Calculated properties

cubic elemental silicon in Fd-3m, no. 227, substitutional Se on the Si site at the 90° Shockley partial dislocation, Burgers vector 1/6⟨112⟩, line along ⟨110⟩, glide plane (111), core structure: glide set, with the double-period reconstruction, one defect per 15.4 Å of line by r2SCAN (remark: not checked against measurements) → Fermi level above the bulk VBM at which the defect at the core changes between charge states +1 and 0 0.21 eV, (+2/+1) transition level above the bulk valence band maximum for the defect in bulk material 0.23 eV, (+1/0) transition level above the bulk valence band maximum for the defect in bulk material 0.58 eV
InP in F-43m, Si on P's site at the In core of the 90° Shockley partial, Burgers vector 1/6⟨112⟩, line along ⟨110⟩, glide plane (111), core structure: glide set, with the double-period reconstruction, one defect per 16.7 Å of line by r2SCAN (remark: not checked against measurements; includes the potential of a charged line, which depends on the cell) → Fermi level above the bulk VBM at which the defect at the core changes between charge states +1 and -1 0.83 eV